Simulation summary

Within r2SCAN+D3(BJ)-ATM, CaTiF6 (Fm-3m, cubic) (ε_[110] = +2%, uniaxial) is found to have a total (electronic + ionic) dielectric constant of 6.
Within PBEsol, CsLiZnO2 (I-4m2) is found to have a frequency of the lowest Γ-point optical mode (negative values denote imaginary frequencies) of 47.09 cm^-1, a ⟨ε_∞⟩ of 3.967, a directionally averaged long-wavelength refractive index of 1.992 and an optical birefringence (extraordinary minus ordinary) of -0.042.